Computed values

Q: What does r²SCAN+rVV10 give for hexagonal LiBaP (space group P6_3/mmc)?
A: The ΔEf is -1.12 eV per atom.

Q: What does r2SCAN meta-GGA give for orthorhombic EuCo5P3 (space group Cmcm) (remark: the magnetic order is undecided)?
A: The net spin moment is 0.47 μ_B/atom.

Q: What does r2SCAN meta-GGA give for hexagonal Al8VMo3N16H8 (space group P6_3/mmc)?
A: The net spin moment is 0.00 μ_B/atom.

Task: estimate the HSE06 hybrid DFT result for monoclinic Hg2Zn2TeSe3 (space group C2).
Answer: calculated smallest valence-to-conduction band separation at the same k-point 0.93 eV and bandgap calculated with spin–orbit coupling (SOC) 0.78 eV